Computed values

crystal	system	functional	remark	result
α-quartz SiO2(10-10) with 7.6 vicinal silanols per nm²	etch step (*O)3Si(OH) + H2O(g) → (*O)2Si(OH)2 + *OH (H2O breaking the Si-O back bond, with a neighbouring group of the surface as the proton's relay), 1.31 nm² cell	rev-vdW-DF2//r²SCAN+rVV10	r2SCAN+rVV10 missed its lab check on barriers	reaction barrier measured from the adsorbed initial state 2.38 eV; E(TS) − E(separated reactants) 1.77 eV; activation energy of the reverse reaction 0.35 eV
β-Si3N4(0001) surface with 6.0 NH2/nm² and 6.0 NH/nm²	reaction N-H* + Cu(acac)2 → N-Cu(acac)* + Hacac (first ligand exchange), 1.50 nm² slab cell	r²SCAN+rVV10	this method missed its lab check on barriers; a higher saddle may lie on the way; the saddle covers only a later part of the step	activation energy with respect to the adsorbed reactant 0.95 eV; apparent activation energy (TS relative to the separated reactants) -0.13 eV; Ea,overall incl. desorption (largest energy increase from any state to a later one) 1.60 eV
Ge(111), with one H on each top Ge atom	etch step (*Ge)2Ge(OH)2 + H2O(g) + H2O(g) → (*Ge)Ge(OH)3 + *GeH + H2O(g) (H2O breaking the Ge-Ge back bond, with a second H2O as the proton's relay; once the site has reacted with 1 H2O), 1.25 nm² cell	RPBE//r²SCAN+rVV10	r2SCAN+rVV10 missed its lab check on barriers	reaction barrier measured from the adsorbed initial state 2.13 eV; E(TS) − E(separated reactants) 1.76 eV; reverse activation barrier with respect to the adsorbed final state 1.04 eV
otherwise bare InP(110)	reaction CH3* + H* → CH4(g) (recombinative desorption) at two bonded surface atoms (In-CH3 and P-H), 1.47 nm² slab cell	rev-vdW-DF2//r²SCAN+rVV10	r2SCAN+rVV10 missed its lab check on barriers; a higher saddle may lie on the way	activation energy Ea 1.71 eV; Eb,rev referenced to the adsorbed products 2.04 eV
SnO2(110) (rutile, fluorinated, terminal F: 4.7 nm⁻², bridging F: 4.7 nm⁻²)	etch step *SnF + *O + HF(g) + H2O(g) → *SnF-F + *O-H + H2O(g), where F is shared with Sn and Sn (HF splitting its H-F bond over SnF and O, with H2O as the proton's relay), lateral cell area of 1.29 nm²	rev-vdW-DF2//r²SCAN+rVV10	not checked against measurements; a barrierless path may exist; a higher saddle may lie on the way; sensitive to the slab's thickness; the products lie above the transition state; the saddle covers only a later part of the step	Ea from the initial state of the path 0.17 eV; energy of the transition state relative to the isolated reactants -0.88 eV
otherwise bare GaN(10-10)	reaction NH3(g) + CH3* → NH2* + CH4(g) (exchange with a surface group; the molecule's H atom bonds to the surface group's C atom, and the rest of the molecule stays on the surface) at a surface Sc atom next to N, adjacent N-H group, surface supercell of 1.32 nm²	rev-vdW-DF2//r²SCAN+rVV10	not checked against measurements	activation energy with respect to the adsorbed reactant 0.39 eV; apparent activation energy (TS relative to the separated reactants) -1.21 eV; Eb,rev referenced to the adsorbed products 1.04 eV
diamond(111), with one H on each top C atom	etch step (*C)3CH + F(g) → (*C)3C• + HF(g) (F• taking H), 0.88 nm² cell	r²SCAN+rVV10	this method missed its lab check on barriers; no saddle was found; semilocal DFT tends to lower or remove radicals' barriers	Ea from the initial state of the path 0.00 eV; Ea,overall (largest rise from any state to a later one, incl. desorption) 0.49 eV
bare GaAs(110)	reaction Zn(CH3)2(g) → ZnCH3* + CH3* (dissociative adsorption; ZnCH3 goes to the As atom and CH3 to the Ga atom) at two top atoms that face each other across a trough (bare Ga and bare As), 1.35 nm² slab cell	ωB97M-V//r²SCAN+rVV10	r2SCAN+rVV10 missed its lab check on barriers	activation energy with respect to the adsorbed reactant 0.10 eV; apparent activation energy (TS relative to the separated reactants) -0.58 eV; reverse reaction barrier 0.30 eV; overall energy barrier (largest rise from any state to a later one) 0.10 eV
Si(111), with one Br on each top Si atom	etch step (*Si)3SiBr + H2O(g) → (*Si)3Si(OH) + HBr(g) (H2O replacing Br), 1.15 nm² cell	HSE06-D3(BJ)//r²SCAN+rVV10 with a CCSD(T) cluster correction	r2SCAN+rVV10 missed its lab check on barriers; a higher saddle may lie on the way	reaction barrier measured from the adsorbed initial state 1.81 eV; E(TS) − E(separated reactants) 1.67 eV; reverse activation barrier with respect to the adsorbed final state 1.80 eV
bare HfO2(-111) slab of the monoclinic polymorph	reaction WCl5 → WCl4* + Cl* (dissociative adsorption), 1.31 nm² slab cell	r²SCAN+rVV10	this method missed its lab check on barriers	activation energy with respect to the adsorbed reactant 0.42 eV; apparent activation energy (TS relative to the separated reactants) -3.31 eV; reverse reaction barrier 0.62 eV
clean β2(2×4)-reconstructed InAs(001)	reaction Ga(CH3)3(g) → Ga(CH3)2* + CH3* (dissociative adsorption) at the two atoms of one dimer (bare As and bare As), at a top dimer, A_cell = 2.96 nm²	rev-vdW-DF2//r²SCAN+rVV10	r2SCAN+rVV10 missed its lab check on barriers	activation energy with respect to the adsorbed reactant 1.18 eV; apparent activation energy (TS relative to the separated reactants) 0.62 eV; reverse reaction barrier 1.67 eV; overall energy barrier (largest rise from any state to a later one) 1.18 eV
bare anatase TiO2(001)	etch step CF4(g) → CF3 (on 1 O and 1 Ti) + F (on 1 Ti), with the surface's Ti-O parted (CF4 breaking its C-F bond), lateral cell area of 1.28 nm²	ωB97M-V//r²SCAN+rVV10	not checked against measurements; a higher saddle may lie on the way; the saddle covers only a later part of the step; the surface is metastable, as it has a lower form	reaction barrier with respect to the adsorbed reactant 1.88 eV; energy of the transition state relative to the isolated reactants 1.63 eV; overall barrier (largest rise from any state to a later one) 1.88 eV
TiN(111), with a full layer of NH in the places of the next N	reaction N-H* + BCl3 → N-BCl2* + HCl (first ligand exchange), 0.93 nm² cell	RPBE//r²SCAN+rVV10	r2SCAN+rVV10 missed its lab check on barriers	activation energy with respect to the adsorbed reactant 0.86 eV; apparent activation energy (TS relative to the separated reactants) 1.02 eV; reverse barrier (largest rise from a minimum to a saddle) 1.20 eV; Ea,overall incl. desorption (largest energy increase from any state to a later one) 1.02 eV
pristine Al(111) surface	reaction N2H4 → NH2* + NH2* (dissociative adsorption), 1.10 nm² slab cell	r²SCAN+rVV10	this method missed its lab check on barriers; a structure isn't fully relaxed	activation energy with respect to the adsorbed reactant 0.51 eV; apparent activation energy (TS relative to the separated reactants) -0.41 eV; reverse reaction barrier 2.00 eV
fluorinated α-Al2O3(0001), with 10.2 F per nm²	ligand transfer F* + SiHCl(CH3)2 → H* + SiFCl(CH3)2, which hands H to a top Al atom (originally bonded to 2 O and 2 F), 1.37 nm² cell	r²SCAN+rVV10	this method missed its lab check on barriers; the starting site has a lower form	reaction barrier with respect to the adsorbed reactant 0.73 eV; energy of the transition state relative to the isolated reactants 0.23 eV; reverse barrier height referenced to the adsorbed products 0.51 eV
otherwise bare InN(10-10)	reaction H2(g) + Cl* → H* + HCl(g) (exchange with a surface group; the molecule's H atom bonds to the surface group's Cl atom, and the rest of the molecule stays on the surface) at a surface In atom, adjacent N-H group, surface supercell of 1.61 nm²	RPBE//r²SCAN+rVV10	not checked against measurements; the saddle may be that of another motion	activation energy with respect to the adsorbed reactant 0.93 eV; apparent activation energy (TS relative to the separated reactants) 1.04 eV; Eb,rev referenced to the adsorbed products 0.05 eV; Ea,overall incl. desorption (largest energy increase from any state to a later one) 1.05 eV